DFT results

a film of hexagonal Dy(10-11) on α-CaF2(111) was studied in r2SCAN+rVV10 (remark: this method failed a lab check: work of separation), where its separation work equals 0.871 J/m2.
Within r2SCAN+rVV10, P21/m Ta2Se3(10-1) on Fm-3m ZrN(100) is found to have a separation work of 1.28 J/m2, a minimum atom–atom distance between film and substrate of 2.74 Å and a work function difference (Ta2Se3 minus ZrN) of 2.40 eV.
a film of cubic KBr(100) on tetragonal InGaSb2(100) [zincblende (110)] was studied in r2SCAN+rVV10, where its separation work equals 0.186 J/m2, its minimum atom–atom distance between film and substrate equals 2.96 Å and its interface dipole potential step ΔV equals -0.967 eV.
Within r2SCAN+rVV10, I41/amd MoB(001) on F-43m TaRuSb(100) (remark: this method failed a lab check: work of separation) is found to have a separation work of 2.96 J/m2.
Within r2SCAN+rVV10, a film of cubic TaC(100) on cubic NbC(100) is found to have a separation work of 3.81 J/m2, a minimum atom–atom distance between film and substrate of 2.22 Å and a work function difference (TaC minus NbC) of -0.0837 eV.
a film of cubic Ar(100) on tetragonal KAlF4(001) was studied in r2SCAN+rVV10, where its separation work equals 0.109 J/m2, its minimum atom–atom distance between film and substrate equals 3.82 Å and its interface dipole potential step ΔV equals 0.00196 eV.
a film of cubic TiC(100) on hexagonal VB2(10-12) was studied in r2SCAN+rVV10, where its separation work equals 4.05 J/m2, its minimum atom–atom distance between film and substrate equals 1.67 Å and its work function difference (TiC minus VB2) equals 0.712 eV.
a film of trigonal MgCl2(0001) on orthorhombic MoO3(100) was studied in r2SCAN+rVV10, where its separation work equals 0.134 J/m2, its minimum atom–atom distance between film and substrate equals 3.09 Å and its interface dipole potential step ΔV equals 0.0197 eV.
a film of cubic TiRu(100) on cubic BaZrO3(100) was studied in r2SCAN+rVV10 (remark: this method failed a lab check: work of separation), where its separation work equals 3.11 J/m2.
a film of cubic CdTe(111)A on orthorhombic BaI2(001), fit 2 was studied in r2SCAN+rVV10, where its separation work equals 0.318 J/m2, its minimum atom–atom distance between film and substrate equals 2.98 Å and its interface dipole potential step ΔV equals 0.175 eV.
Fm-3m TiN(100) on F-43m AlSb(110) was studied in r2SCAN+rVV10 (remark: this method failed a lab check: work of separation), where its separation work equals 0.715 J/m2.
Within r2SCAN+rVV10, a film of orthorhombic ZnGeN2(010) on anosovite-type Ta3N5(110) is found to have a separation work of 1.77 J/m2, a minimum atom–atom distance between film and substrate of 1.88 Å and an interface dipole potential step ΔV of 0.429 eV.
Within r2SCAN+rVV10, Fm-3m KI(100) on R-3m RbLuSe2(0001) is found to have a separation work of 0.203 J/m2, a minimum atom–atom distance between film and substrate of 3.03 Å and an interface dipole potential step ΔV of 1.27 eV.
a film of monoclinic HfO2(10-1) on tetragonal BaTiO3(110) was studied in r2SCAN+rVV10, where its separation work equals 2.15 J/m2, its minimum atom–atom distance between film and substrate equals 1.88 Å and its interface dipole potential step ΔV equals 0.219 eV.
a film of bct In(001) on orthorhombic AlInN2(010) [wurtzite (10-10)] was studied in r2SCAN+rVV10 (remark: this method failed a lab check: work of separation), where its separation work equals 1.63 J/m2.
a film of tetragonal SrWO4(101) on monoclinic LaNbO4(110) was studied in r2SCAN+rVV10, where its separation work equals 1.49 J/m2, its minimum atom–atom distance between film and substrate equals 2.44 Å and its interface dipole potential step ΔV equals 0.00401 eV.
Within r2SCAN+rVV10, a film of hexagonal Co(0001) on B3 AlSb(110) (remark: this method failed a lab check: work of separation) is found to have a separation work of 2.04 J/m2.
Within r2SCAN+rVV10, Fm-3m MgO(100) on P-4m2 HgCdTe2(001) [zincblende (100)] is found to have a separation work of 0.304 J/m2, a minimum atom–atom distance between film and substrate of 3.30 Å and an interface dipole potential step ΔV of -0.0716 eV.
Within r2SCAN+rVV10, a film of tetragonal TaO2(100) on orthorhombic GeAsSe(001) (remark: this method failed a lab check: work of separation) is found to have a separation work of 0.228 J/m2.
a film of face-centered cubic Pt(110) on orthorhombic LaFeO3(100) was studied in r2SCAN+rVV10 (remark: this method failed a lab check: work of separation), where its separation work equals 1.98 J/m2.
F-43m ZnTe(110) on F-43m LuNiSb(110) was studied in r2SCAN+rVV10, where its separation work equals 1.67 J/m2, its minimum atom–atom distance between film and substrate equals 2.63 Å and its interface dipole potential step ΔV equals 0.125 eV.
Within r2SCAN+rVV10, a film of hexagonal Ru(0001) on palmierite-type Sr3V2O8(0001) (remark: this method failed a lab check: work of separation) is found to have a separation work of 0.851 J/m2.
Within r2SCAN+rVV10, a film of hexagonal ZnO(11-20) on TiO2(112) (I4_1/amd), fit 3 is found to have a separation work of 2.21 J/m2, a minimum atom–atom distance between film and substrate of 1.94 Å and an interface dipole potential step ΔV of -1.00 eV.
Within r2SCAN+rVV10, a film of trigonal SrSb2O6(11-20) on cubic ThO2(111) is found to have a separation work of 1.41 J/m2, a minimum atom–atom distance between film and substrate of 1.94 Å and an interface dipole potential step ΔV of 1.44 eV.
Within r2SCAN+rVV10, a film of cubic TaC(100) on hexagonal Ru(10-10), fit 3 is found to have a separation work of 3.78 J/m2, a minimum atom–atom distance between film and substrate of 2.16 Å and a work function difference (TaC minus Ru) of -1.26 eV.
Within r2SCAN+rVV10, a film of NaCl-type LiI(100) on cubic ErNiSb(110) is found to have a separation work of 0.888 J/m2, a minimum atom–atom distance between film and substrate of 2.64 Å and an interface dipole potential step ΔV of -1.58 eV.
Fm-3m Na2O(110) on Fm-3m BaO(100), fit 2 was studied in r2SCAN+rVV10, where its separation work equals 0.494 J/m2, its minimum atom–atom distance between film and substrate equals 2.36 Å and its interface dipole potential step ΔV equals 0.286 eV.
Within r2SCAN+rVV10, a film of cubic PrH2(111) on cubic CaO(100) (remark: this method failed a lab check: work of separation) is found to have a separation work of 0.793 J/m2.
Fm-3m Cs2PtCl6(110) on Fd-3m C(110) was studied in r2SCAN+rVV10, where its separation work equals 0.236 J/m2 and its minimum atom–atom distance between film and substrate equals 1.91 Å.
a film of cubic AlP(110) on orthorhombic MgSiN2(010) was studied in r2SCAN+rVV10, where its separation work equals 1.40 J/m2, its minimum atom–atom distance between film and substrate equals 1.81 Å and its interface dipole potential step ΔV equals 0.784 eV.
Within r2SCAN+rVV10, a film of tetragonal NaMgAs(001) on cubic GaAs(110) is found to have a separation work of 0.274 J/m2, a minimum atom–atom distance between film and substrate of 2.85 Å and an interface dipole potential step ΔV of -1.05 eV.
Within r2SCAN+rVV10, a film of cubic KZnF3(110) on cubic Ge(110), fit 2 is found to have a separation work of 0.921 J/m2, a minimum atom–atom distance between film and substrate of 1.84 Å and an interface dipole potential step ΔV of -0.228 eV.